Computed values

| Compound | Symmetry | Theory | Remark | Energy of mixing from BaSr3Zr2Ti2O12 and BaCa3Zr2Ti2O12 in the R3m structure [meV/atom] |
|---|---|---|---|---|
| ordered Ba0.25Sr0.25Ca0.5Zr0.5Ti0.5O3 | R3m | DFT (PBEsol) | doubtful: the cell and its end members may not have kept one structure | 2.358 |